Simulation summary

formula; symmetry; theory; ⟨ε2^inter⟩ (800–2500 nm)
Zr3GeN; Cmcm; r2SCAN; 30